DFT results

bare W(100), one impact of a neutral 8 eV He atom, incident along the normal, on a line that passes 1.18 Å from W at the top and 1.37 Å from W 1.5 Å below the top, slab at 0 K, depths below the host's highest atom, negative above it by r2SCAN molecular dynamics (remark: one trajectory, not a mean) → projectile depth position (t = 23.8 fs) 0.05 Å, projectile depth position (t = 25.9 fs) 0.13 Å, projectile depth position (t = 37.1 fs) -0.18 Å, projectile depth position (t = 45.8 fs) -1.37 Å, projectile depth position (t = 53.2 fs) -2.59 Å, projectile depth position (t = 60.3 fs) -3.81 Å
bare Cu(111), one impact of a neutral 25 eV Ar atom, incident along the normal, on a line that passes 1.39 Å from Cu at the top and 1.43 Å from Cu at the top, slab at 0 K, depths below the host's highest atom, negative above it by r2SCAN molecular dynamics (remark: one trajectory, not a mean) → projectile depth position (t = 1.2 fs) -3.72 Å, projectile depth position (t = 7.1 fs) -3.07 Å, projectile depth position (t = 13 fs) -2.42 Å, projectile depth position (t = 19.1 fs) -1.77 Å, projectile depth position (t = 25.5 fs) -1.13 Å, projectile depth position (t = 30.1 fs) -0.76 Å
bare Mo(110) surface, one impact of a neutral 15 eV Ar atom, 0° off normal, aimed 0.1 Å from the uppermost Mo, initial line of flight 0.10 Å from top Mo and 1.47 Å from Mo at depth 2.1 Å, T_sub = 0 K, depth w.r.t. the uppermost host atom (+ below, − above) by r2SCAN molecular dynamics (remark: one trajectory, not a mean) → projectile depth position (t = 1.3 fs) -4.19 Å, projectile depth position (t = 8.9 fs) -3.54 Å, projectile depth position (t = 16.6 fs) -2.89 Å, projectile depth position (t = 24.3 fs) -2.24 Å, projectile depth position (t = 35 fs) -1.57 Å, projectile depth position (t = 55.1 fs) -2.13 Å
monolayer of MoS2, one impact of a neutral 35 eV Ar atom, incident along the normal, aimed at a point 0.1 Å from the middle of the widest gap between the top atoms, on a line that passes 1.73 Å from S at the top and 1.87 Å from S at the top, slab at 0 K, depths below the host's highest atom, negative above it by r2SCAN molecular dynamics (remark: one trajectory, not a mean) → projectile depth position (t = 1 fs) -3.27 Å, projectile depth position (t = 6 fs) -2.62 Å, projectile depth position (t = 11 fs) -1.97 Å, projectile depth position (t = 16.2 fs) -1.32 Å, projectile depth position (t = 21.9 fs) -0.68 Å, projectile depth position (t = 28.8 fs) -0.05 Å
bare Si0.5Ge0.5(100), with buckled dimers (p(2×2)), one impact of a neutral 25 eV Ar atom, incident along the normal, on a line that passes 0.68 Å from Ge 4.4 Å below the top and 1.25 Å from Si 5.8 Å below the top, slab at 0 K, depths below the host's highest atom, negative above it by r2SCAN molecular dynamics (remark: the slab is thin for this impact; one trajectory, not a mean) → projectile depth position (t = 1.2 fs) -2.12 Å, projectile depth position (t = 7.1 fs) -1.47 Å, projectile depth position (t = 13 fs) -0.82 Å, projectile depth position (t = 19 fs) -0.17 Å, projectile depth position (t = 25.1 fs) 0.48 Å, projectile depth position (t = 31.5 fs) 1.12 Å
bare Pt(111), one impact of a neutral 4 eV Xe atom, incident at 45° from the normal, on a line that passes 0.92 Å from Pt at the top and 1.05 Å from Pt at the top, slab at 0 K, depths below the host's highest atom, negative above it by r2SCAN molecular dynamics (remark: one trajectory, not a mean) → projectile depth position (t = 154.1 fs) -2.06 Å, projectile depth position (t = 178.1 fs) -2.17 Å, projectile depth position (t = 214.1 fs) -2.56 Å, projectile depth position (t = 250.1 fs) -3.02 Å, projectile depth position (t = 322.1 fs) -3.96 Å, projectile depth position (t = 358.1 fs) -4.42 Å
graphite(0001), one impact of a neutral 56 eV Ar atom, incident along the normal, on a line that passes 0.70 Å from C at the top and 0.72 Å from C at the top, slab at 0 K, depths below the host's highest atom, negative above it by r2SCAN molecular dynamics (remark: one trajectory, not a mean) → projectile depth position (t = 0.8 fs) -3.32 Å, projectile depth position (t = 4.7 fs) -2.67 Å, projectile depth position (t = 8.7 fs) -2.02 Å, projectile depth position (t = 13 fs) -1.38 Å, projectile depth position (t = 17 fs) -0.88 Å, projectile depth position (t = 18.2 fs) -0.75 Å
amorphous SiO₂ slab bearing 1.4 free OH groups per square nanometer, one impact of a neutral 15 eV Ar atom, incident along the normal, aimed at a point 0.1 Å from the highest Si atom, on a line that passes 1.28 Å from O at the top and 1.96 Å from H 0.1 Å above the top, slab at 0 K, depths below the host's highest atom, negative above it by r2SCAN molecular dynamics (remark: one trajectory, not a mean; a learned potential made the glass) → projectile depth position (t = 1.3 fs) -3.09 Å, projectile depth position (t = 8.8 fs) -2.46 Å, projectile depth position (t = 16.3 fs) -1.83 Å, projectile depth position (t = 25.3 fs) -1.16 Å, projectile depth position (t = 35.8 fs) -0.65 Å, projectile depth position (t = 40.3 fs) -0.56 Å
fluorinated monoclinic HfO₂(1̄11) surface with 18.3 F atoms per nm², one impact of a neutral 15 eV Ar atom, incident along the normal, aimed at a point 0.1 Å from the middle of the widest gap between the top atoms, on a line that passes 1.73 Å from F 1.0 Å above the top and 1.85 Å from F 0.3 Å above the top, slab at 0 K, depths below the host's highest atom, negative above it by r2SCAN molecular dynamics (remark: one trajectory, not a mean) → projectile depth position (t = 1.3 fs) -3.92 Å, projectile depth position (t = 8.9 fs) -3.27 Å, projectile depth position (t = 16.6 fs) -2.62 Å, projectile depth position (t = 24.5 fs) -1.97 Å, projectile depth position (t = 33.5 fs) -1.35 Å, projectile depth position (t = 37.7 fs) -1.20 Å
(2×1)-reconstructed silicon (100) surface with one chlorine atom bonded to each dimer atom, one impact of a neutral 50 eV Ar atom, incident along the normal, on a line that passes 0.51 Å from Cl 1.9 Å above the top and 0.27 Å from Si at the top, slab at 0 K, depths below the host's highest atom, negative above it by r2SCAN molecular dynamics (remark: one trajectory, not a mean) → projectile depth position (t = 0.8 fs) -5.56 Å, projectile depth position (t = 5 fs) -4.91 Å, projectile depth position (t = 9.2 fs) -4.26 Å, projectile depth position (t = 13.5 fs) -3.61 Å, projectile depth position (t = 18.7 fs) -2.99 Å, projectile depth position (t = 27.9 fs) -2.51 Å